According to hybrid DFT (HSE06), Al5Bi3O12 (space group Ia-3d) has a K_HSE06 of 172 GPa, a shear modulus calculated with the HSE06 hybrid functional of 86 GPa and an elastic modulus E at the HSE06 level of 221 GPa. According to DFT (r2SCAN), Li2AgIn (space group F-43m) has an absolute reflectance anisotropy between polarizations at 350 nm of 0 points. At the r2SCAN+U level, ZnCr3S6O24 (space group R3) shows a maximum local magnetic moment of 2.40 μ_B, a μ_0M_s of 0.22 T, a magnitude of the spin polarization at the Fermi level of 100 % and a ferromagnetic stabilization energy relative to the lowest competing magnetic order of 10 meV per magnetic atom. According to DFT (PBEsol), rosiaite-type CaSb2O6 has an elastic shear modulus of 53 GPa and a modulus of elasticity of 136 GPa.